Computed values

Nb2ScO6 (P42/mnm, no. 136) by r2SCAN meta-GGA -> calculated density 5.07 g/cm³, energy relative to competing phases 49 meV atom⁻¹, E_coh per atom 6.89 eV/atom, DOS at EF 0.19 per eV per atom
InAl2P3 (Imm2) by r2SCAN meta-GGA -> bulk modulus B0 83 GPa
RhYTe (F-43m, no. 216) by the relaxation of a second structure type (r2SCAN) -> calculated Kohn–Sham gap of the ZrBeSi-type polymorph relative to the original structure -0.61 eV, volume change on transformation to the ZrBeSi-type structure -2.9 %
Na4PbO4 (P-1) by r2SCAN meta-GGA -> calculated density 4.34 g/cm³, energy relative to competing phases 22 meV atom⁻¹, E_coh per atom 3.49 eV/atom